## 4H-silicon carbide, As-for-C substitution (AsC) (site 2 of 2), 1 of 36 replaced
DFT (LDA) results
remark: doubtful: it includes the strain energy of another functional's geometry
substitution energy: 4.0 eV